Calculated properties

[r2SCAN] Si solute at the Σ7(21-30)[0001] STGB in hcp Ru, replacing Ru at the most compressed boundary site, coverage of one solute atom per 0.61 nm² (remark: this method missed its lab check): segregation energy from a substitutional site in bulk Ru (negative if bound) = -1.14 eV